DFT results

Q: What does GGA-PBEsol give for TiCoNi₂Al₂ (Cmmm)?
A: The compression modulus is 180 GPa.

Q: What does r2SCAN+D3(BJ) give for a neutral S vacancy (site 2 of 5) in Ta2W3S5Se5 (Cm) (30-atom cell)?
A: The avg. 1NN radial relaxation around the defect (+ outward, − inward) is -0.051 Å and the maximum host-atom displacement is 0.135 Å.

Q: What does r²SCAN give for N substituting for P (next to 3 Nb and 3 Ta) in TaNbMoP₃ (P3m1) (1 in 12)?
A: The unit cell dimension a is 3.277 Å, the unit cell dimension c is 9.685 Å, the average of the 6 shortest interatomic distances from the doping site is 2.400 Å and the ΔV/V (per-atom volumes) is -2.446 %.

Q: What does GGA-PBEsol give for neutral antisite Te on the Cd sublattice (site 3 of 4) in Cd₂Zn₂Se₃Te (Pm) (32-atom cell, from the pure elements) (remark: doubtful)?
A: The E_f is 2.72 eV.

Q: What does MS2 give for K₂NaNbSe₄ (I4̄2m)?
A: The orientationally averaged effective hole mass (harmonic average) is 0.940 m₀.

Q: What does GGA-PBEsol give for a RhCo₃(311) slab (Pm3̄m) (4.3 Å film)?
A: The work function Φ is 4.79 eV.

Q: What does HSE give for Cs substituting for Rb (next to 3 Bi and 6 K) in Rb₂K₄SbBi (P6̄m2) (1 in 6)?
A: The computed widest band gap in the vicinity of the Fermi level is 0.432 eV and the computed HOMO-LUMO gap is 0.432 eV.

Q: What does r2SCAN+D3(BJ) give for In3GaTe2S2 (Pm)?
A: The G_Hill is 13.94 GPa, the VRH Young's modulus is 35.62 GPa, the mixing enthalpy with respect to R3m Ga₂TeS and R3m In₂TeS is 36.35 meV per atom and the VRH Poisson's ratio is 0.278.

Task: estimate the GGA-PBEsol result for LaRu₂GeP (I4mm).
Answer: mean density of states in a window of roughly ±0.2 eV centred on E_F 0.450 states/eV per atom, G_Hill 85.71 GPa, VRH Young's modulus 213.4 GPa, single-crystal elastic constant C11 278.2 GPa, single-crystal elastic constant C12 118.0 GPa and single-crystal elastic constant C13 86.11 GPa

Q: What does DD-r2SCANH+SOC give for neutral antisite Mo on the W sublattice (site 1 of 2) in W₂MoTe₆ (P3m1) (36-atom cell)?
A: The computed widest band gap in the vicinity of the Fermi level is 0.922 eV and the computed HOMO-LUMO gap is 0.922 eV.

Q: What does HSE12s give for an Y₆GeTe₃Se₂(010) slab (C2/m) (18.6 Å film)?
A: The work function Φ is 2.69 eV.

Task: estimate the MS0 result for a LaSc₂NO₂(112̄0) slab (P3̄m1) (9.7 Å film) (remark: doubtful: it includes the strain energy of another functional's geometry).
Answer: surface energy γ 1.93 J/m2

Q: What does MS0 give for neutral antisite Al on the In sublattice (site 2 of 2) in In₃Ga₃Al₂P₈ (Pmm2) (64-atom cell, from the pure elements) (remark: doubtful: it includes the strain energy of another functional's geometry)?
A: The E_f is -1.30 eV.

Q: What does GGA-PBEsol give for Sc₄HfAl₂ (R3̄m) (remark: without LO-TO splitting)?
A: The maximum zone-center phonon frequency (no LO-TO splitting) is 312 1/cm.

Task: estimate the LDA result for Sb substituting for Pb in MgPbBr₄ (P2/m) (1 in 4).
Answer: computed widest band gap in the vicinity of the Fermi level 1.520 eV and computed HOMO-LUMO gap 0.245 eV

Task: estimate the HSE result for F substituting for S (next to 3 Mg and 1 Zn) in Mg₂Zn₃S₅ (Imm2) (1 in 15).
Answer: computed widest band gap in the vicinity of the Fermi level 1.670 eV, computed HOMO-LUMO gap 0.623 eV, total spin magnetic moment of the cell 1 Bohr magnetons and highest spin magnetic moment among all atomic sites 0.157 Bohr magnetons

Q: What does HISS give for a Zr₄GeSi(101) slab (P4/mcc) (8.3 Å film) (remark: doubtful: it includes the strain energy of another functional's geometry)?
A: The surface energy γ is 2.20 J/m2.

Task: estimate the GGA-PBEsol result for a neutral Ir vacancy in Zr₃Ti₂Ir₃ (P6₃/mcm) (32-atom cell).
Answer: mean density of states in a window of roughly ±0.4 eV centred on E_F 1.046 states/eV per atom

Task: estimate the HSE06+D3(BJ) result for Ge substituting for O (2-fold site) in CuSiO₃ (Pmma) (1 in 24) (remark: not the ground state; doubtful: it includes the strain energy of another functional's geometry).
Answer: ΔE_sub 7.88 eV

Q: What does HSE12 give for In substituting for Ga in LaPd2Ga (R-3m) (1 in 8)?
A: The mean density of states in a window of roughly ±0.4 eV centred on E_F is 0.403 states/eV per atom.

Task: estimate the HSE result for a neutral Se vacancy (site 1 of 4) in Ta₂NbMoSe₈ (P6̄m2) (36-atom cell, from the pure elements) (remark: doubtful: it includes the strain energy of another functional's geometry).
Answer: E_f 3.46 eV

Q: What does SevenNet-l3i5 (machine-learned potential) give for a CrRh₄(110) slab (I4/m) (12.6 Å film)?
A: The surface energy γ is 2.10 J/m2.

Task: estimate the HSE result for a Ru₂PtNiAl₄(110) slab (P4mm) (10.6 Å film).
Answer: mean density of states in a window of roughly ±0.2 eV centred on E_F 0.292 states/eV per atom

Q: What does r²SCAN give for Se substituting for Br in Cs₂MoBr₆ (Fm3̄m) (1 in 24)?
A: The unit cell dimension a is 10.84 Å, the mean nearest-neighbor distance d_NN of the dopant site is 2.255 Å and the ΔV/V (per-atom volumes) is 0.564 %.